Simulation summary

When interstitial Mo in wurtzite GaN (space group P63mc) (charge +2, spin 1, about Cs symmetry, nucleus: N with 3 Ga at 1.93 to 1.96 Å and 1 Mo at 2.08 Å, 2.08 Å from the atom with the most spin) is calculated with DD-PBE0 on HSE06 geometries, the ¹⁴N isotropic hyperfine coupling constant is 0.73 MHz, the ¹⁴N dipolar HFCC A$_{dip}$ (A∥ = A$_{iso}$ + 2A_dip) is -1.90 MHz, the e²Qq/h (¹⁴N) is -1.39 MHz and the integrated spin magnetization in the atom's Voronoi volume is 0.152 electrons. We ran r2SCAN on HSE06 geometries on N on B's site next to a vacancy of B in h-BN (space group P63/mmc) (at the measured lattice, charge -2, spin 1/2, about C1 symmetry, nucleus: N with 1 N at 1.42 Å and 2 B at 1.46 to 1.52 Å, 1.42 Å from the atom with the most spin) (remark: in a test radical the isotropic part was over 25% off the all-electron value) and found that its ¹⁴N isotropic hyperfine coupling constant is -2.89 MHz and its ¹⁴N dipolar HFCC A$_{dip}$ (A∥ = A$_{iso}$ + 2A_dip) is 2.04 MHz. When B on Al's site next to interstitial N in wurtzite AlN (space group P63mc) (charge 0, spin 1/2, about Cs symmetry, nucleus: N with 1 N at 1.36 Å, 1 B at 1.51 Å and 3 Al at 2.07 to 2.29 Å, part of the defect and with the most spin) is calculated with DD-PBE0 on HSE06 geometries, the ¹⁴N isotropic hyperfine coupling constant is 23.0 MHz, the ¹⁴N dipolar HFCC A$_{dip}$ (A∥ = A$_{iso}$ + 2A_dip) is 31.3 MHz, the e²Qq/h (¹⁴N) is -4.79 MHz and the integrated spin magnetization in the atom's Voronoi volume is 0.578 electrons.